- orthorhombic TaNiB (space group Cmcm), at 8 GPa: DFT (r2SCAN) volume 11 Å³ per atom
- tetragonal MnPt9Au2 (space group P4/mmm), -0.75% biaxial strain in the (100) plane: r2SCAN+SOC density of states within about 0.4 eV of the Fermi level 0.823 states/eV per atom, largest spin moment on one atom 3.981 μB, largest orbital moment on one atom, in size 0.019 μB